Computed values

compound  system  functional  remark  E_rel with respect to the lowest minimum located for this film [meV per cation]
freestanding (100)-oriented tetragonal ZrO2 (P42/nmc) thin film with a thickness of 8 cation layers  (a, b, c) = (3.6, 3.6, 5.2) Å for indexing, 2:1 F-for-O exchange on both faces, 3 O replaced per face per 37 Å² cell  r2SCAN+rVV10  not checked against measurements; it may have no barrier to the lower form; only metastable  68